Calculations on gaseous SePhCl (name: chloro(phenyl)selenium) with r²SCAN-D4//ωB97X-D3(BJ) (remark: not checked against measurements) yield an ionization energy without geometry relaxation of 8.39 eV, an adiabatic ionization potential of 7.90 eV, an EA_v of 0.77 eV, an adiabatic electron affinity of 1.92 eV and a vertical electron detachment energy of the anion of 3.03 eV.
With ωB97M-V//ωB97X-D3(BJ), we obtain for gaseous VCl3(SMe) (name: trichloro(methanethiolato)vanadium) (remark: not checked against measurements; unsure, as CCSD(T) disagrees) an ionization energy without geometry relaxation of 9.13 eV, an adiabatic ionization potential of 8.94 eV and an EA_v of 3.16 eV.